Q: What does RPBE//r2SCAN+rVV10 give for the reaction O-SiMe(OMe)2* + O3 → O-Si(OMe)2(OOOMe)* (oxidant's insertion; following O-H* + SiMe(OMe)3 → O-SiMe(OMe)2* + MeOH; the grafted Si is bonded to one O of the surface) on hydroxylated α-cristobalite SiO₂(101) with 4.9 single silanols per nm² (1.63 nm² cell) (remark: not checked against measurements)?
A: The precursor-state adsorption energy before reaction (negative = bound) is 0.04 eV.